Computed values

We ran r2SCAN+rVV10 shifted to the HSE06 gap on triclinic C₁₃H₁₆ClNOS in P-1, No. 2 and found that its RI at 589 nm (vibration direction 19° from a) is 1.73, its 589 nm refractive index for polarization 27° off the c-axis is 1.74 and its RI at 589 nm (vibration direction 40° from b) is 1.88.